DFT results

| Formula | Space group | Theory | Result | experimental value |
|---|---|---|---|---|
| monoclinic Al2Ge2O7 | C2/c | r2SCAN | absolute ratio of negative- to positive-Grüneisen mode contributions to thermal expansion at room temperature, calculated with r²SCAN 20 %; mean linear thermal expansion coefficient at room temperature within the full quasi-harmonic approximation (r2SCAN) 2.5 ×10⁻⁶ K⁻¹ | - |
| rhombohedral TaNi4Al3 | R-3m | r2SCAN | absolute ratio of negative- to positive-Grüneisen mode contributions to thermal expansion at room temperature, calculated with r²SCAN 0.00 %; mean linear thermal expansion coefficient at room temperature within the full quasi-harmonic approximation (r2SCAN) 11.2 ×10⁻⁶ K⁻¹ | - |
| antiperovskite La3AlN | - | r2SCAN | absolute ratio of negative- to positive-Grüneisen mode contributions to thermal expansion at room temperature, calculated with r²SCAN 3 %; mean linear thermal expansion coefficient at room temperature within the full quasi-harmonic approximation (r2SCAN) 8.2 ×10⁻⁶ K⁻¹ | - |
| tetragonal MnNi4 | I4/m | r2SCAN | absolute ratio of negative- to positive-Grüneisen mode contributions to thermal expansion at room temperature, calculated with r²SCAN 0.00 %; mean linear thermal expansion coefficient at room temperature within the full quasi-harmonic approximation (r2SCAN) 12.3 ×10⁻⁶ K⁻¹ | - |
| tetragonal HfZr4C4 | I4/m | r2SCAN | absolute ratio of negative- to positive-Grüneisen mode contributions to thermal expansion at room temperature, calculated with r²SCAN 0.00 %; mean linear thermal expansion coefficient at room temperature within the full quasi-harmonic approximation (r2SCAN) 5.5 ×10⁻⁶ K⁻¹; r2SCAN thermal pressure coefficient between 300 and 1000 K 3.58 MPa/K | - |
| zinc-blende aluminum phosphide | F-43m | r2SCAN | absolute ratio of negative- to positive-Grüneisen mode contributions to thermal expansion at room temperature, calculated with r²SCAN 27 %; mean linear thermal expansion coefficient at room temperature within the full quasi-harmonic approximation (r2SCAN) 3.5 ×10⁻⁶ K⁻¹; largest principal thermal expansion coefficient at room temperature calculated with r2SCAN 3.5 ×10⁻⁶ K⁻¹; lowest principal thermal expansivity at room temperature from r²SCAN 3.5 ×10⁻⁶ K⁻¹; r2SCAN linear CTE along the least expanding axis at room temperature 3.5 ×10⁻⁶ K⁻¹ | linear thermal expansion coefficient 4.5 10⁻⁶/K (300 K) |
| cubic Mg2Si (magnesium silicide) | Fm-3m | r2SCAN | absolute ratio of negative- to positive-Grüneisen mode contributions to thermal expansion at room temperature, calculated with r²SCAN 0.00 %; mean linear thermal expansion coefficient at room temperature within the full quasi-harmonic approximation (r2SCAN) 14.5 ×10⁻⁶ K⁻¹ | linear thermal expansion coefficient 14.8 10⁻⁶/K (CaF2 type) |
| Magnéli phase V5O9 | P-1 | r2SCAN | absolute ratio of negative- to positive-Grüneisen mode contributions to thermal expansion at room temperature, calculated with r²SCAN 0.00 %; mean linear thermal expansion coefficient at room temperature within the full quasi-harmonic approximation (r2SCAN) 7.0 ×10⁻⁶ K⁻¹; r2SCAN-calculated strength of the thermoelastic relaxation at room temperature 8.00 parts per thousand | - |
| tetragonal Hg3BeSe4 | I-42m | r2SCAN | absolute ratio of negative- to positive-Grüneisen mode contributions to thermal expansion at room temperature, calculated with r²SCAN 25 %; mean linear thermal expansion coefficient at room temperature within the full quasi-harmonic approximation (r2SCAN) 7.3 ×10⁻⁶ K⁻¹; absolute deviation of the average CLTE at room temperature from 17 × 10⁻⁶/K, calculated with r²SCAN 9.95 ×10⁻⁶ K⁻¹ | - |
| Mg2GeO4 | Fd-3m | r2SCAN | absolute ratio of negative- to positive-Grüneisen mode contributions to thermal expansion at room temperature, calculated with r²SCAN 0.00 %; mean linear thermal expansion coefficient at room temperature within the full quasi-harmonic approximation (r2SCAN) 6.9 ×10⁻⁶ K⁻¹; r2SCAN mismatch in average coefficient of linear thermal expansion over 300–1000 K against a target of 5 × 10⁻⁶/K 3.76 ×10⁻⁶ K⁻¹ | - |
| orthorhombic Ga2SiO5 | Pnnm | r2SCAN | absolute ratio of negative- to positive-Grüneisen mode contributions to thermal expansion at room temperature, calculated with r²SCAN 4 %; lowest principal thermal expansivity at room temperature from r²SCAN -1.7 ×10⁻⁶ K⁻¹; largest principal thermal expansion coefficient at room temperature calculated with r2SCAN 16.2 ×10⁻⁶ K⁻¹ | - |
| orthorhombic ordered Sn0.75Ge0.25O2 | Immm | r2SCAN | absolute ratio of negative- to positive-Grüneisen mode contributions to thermal expansion at room temperature, calculated with r²SCAN 5 %; mean linear thermal expansion coefficient at room temperature within the full quasi-harmonic approximation (r2SCAN) 4.5 ×10⁻⁶ K⁻¹; largest principal thermal expansion coefficient at room temperature calculated with r2SCAN 5.2 ×10⁻⁶ K⁻¹; lowest principal thermal expansivity at room temperature from r²SCAN 3.5 ×10⁻⁶ K⁻¹; r2SCAN linear CTE along the least expanding axis at room temperature 3.5 ×10⁻⁶ K⁻¹ | - |